Simulation summary

At the DFT-LDA level, Li2TaNbSe6 in P4/m (remark: doubtful: it includes the strain energy of another functional's geometry) shows an E_f of -0.69 eV per atom.
At the DFT-LDA level, monoclinic Si5GeN8 in Cc shows a me* of 0.60 mₑ.
At the RPBE level, orthorhombic GeSi3 in Imm2 shows a calculated bandgap of 0.55 eV.
According to DFT (PBEsol), orthorhombic Hf2GeSiO8 in Cmm2 (remark: without LO-TO splitting) has a highest optical phonon frequency at Γ of 835 cm-1.
According to PET-OMat-S (machine-learned potential), orthorhombic Zr2TiVSi4 in Pmm2 has a V/N of 16.3 Å³ per atom.
According to DFT (PBEsol), monoclinic palladium diphosphide in C2/c has an E_f of -0.49 eV per atom.
According to DFT (PBE), hexagonal zinc oxide in P6_3mc has a V/N of 12.3 Å³ per atom.
At the DFT (PBEsol) level, β′-NbRu shows an incompressibility of 255 GPa.
At the WC level, trigonal lutetium scandate in P3m1 shows an E_f of -3.52 eV per atom.
According to HSE03, monoclinic HfMoV2O8 in P2 has a net spin moment of 0.33 μB/atom.
At the MACE-MPA-0 (machine-learned potential) level, TaNbSe8 in P422 shows a Hill-averaged shear modulus GH of 32.14 GPa, a VRH Young's modulus of 79.63 GPa, a C11 of 109.6 GPa, a C12 of 32.61 GPa, a C13 of 15.52 GPa and a C33 of 111.7 GPa.
At the PBE+U level, PdNi3F8 in R-3 shows an E_f of -2.06 eV per atom.